pristine rhodium (111) substrate, F atom (bonded to 3 Rh of the surface; one of 2 alike) of reacted ClF3 (split into Cl (on Rh) and 3 × F (on Rh)), coverage 1.01 per nm²
functional: PBEsol ΔSCF on r2SCAN+rVV10 geometries
remark: not checked against measurements; other products may be lower
F 1s binding energy plus the adsorbate-free surface's work function, minus the mean 1s binding energy of the inequivalent F atoms bonded to Cl in gaseous ClF₃: -5.10 eV

RuO₄ adsorbate on a clean amorphous InGaZnO₄ substrate, coverage 0.86 per nm², intact
functional: rev-vdW-DF2//r2SCAN+rVV10
remark: not checked against measurements; one small patch, and a learned potential made the glass
Ead (negative values indicate attraction to the surface): -0.79 eV

rutile TiO2 (P42/mnm), vacancy of O, charge +1, spin 1/2, about Cs symmetry, nucleus: Ti with 6 O at 1.99 to 2.05 Å, with the most spin
functional: DFT-HSE06
remark: the defect's images may have set the spin's place; its structure isn't quite that of the measured centre
local spin population from Voronoi analysis: 0.694 electrons
s contribution to the site's PAW-sphere spin magnetisation: 0.006 electrons
spin-up minus spin-down p occupation in the atom's PAW sphere: 0.006 electrons
d-orbital spin population in the atom's PAW sphere: 0.677 electrons

tetragonal (P42/nmc) ZrO₂ doped with 6.25 at.% Ti (cation basis), clamped to the polar phase's (001) plane at 0% biaxial strain, in its own lowest orientation, one quasi-random Zr30Ti2O64 cell
functional: HSE06 on r2SCAN+rVV10 geometries
remark: not checked against measurements
theoretical band gap Eg (counting any defect levels): 5.17 eV